Computed values

1. AlOsMoLi [F-43m, no. 216], (110) surface plane, 6.4 Å thick film: MS-PBEl (remark: doubtful: it includes the strain energy of another functional's geometry) surface energy 2.5 J/m²
2. Ni3Nb [R-3m, no. 166]: DFT-PBEsol formation energy from the elements -0.3 eV atom⁻¹; vs measured: Ni3Nb (δ): formation enthalpy -130 kJ/mol
3. Au9CuIn2 [P4/mmm], Ag substituting for Au (site 4 of 4), 1 in 18: SOGGA11 D(E) averaged from about 0.4 eV below to about 0.4 eV above EF 0.314 states/eV per atom
4. Cd4Pt2Ba [P42/mnm, no. 136], point defect Zn_{Cd}, substitution level 1/16: DFT-PBEsol energy of substitution 0.0 eV
5. ilmenite-type zinc metasilicate, (11-20) surface plane, 9.5 Å thick film: TM VBM depth below vacuum 7.1 eV
6. Ag3Hg2In3Te2Se6 [P1]: rMS-RPBEl (remark: doubtful: it includes the strain energy of another functional's geometry) formation energy from the elements -0.3 eV atom⁻¹
7. Zn5SSe2Te2 [I-4m2, no. 119], (100) surface plane, 6.1 Å thick film: HISS+SOC theoretical E_gap 2.6 eV
8. InAu4Sc2Mg, (11-20) surface slab, ~12 Å thick ({110} of the parent cubic lattice), outermost In replaced by Al: DFT (r2SCAN) electron work function 4.0 eV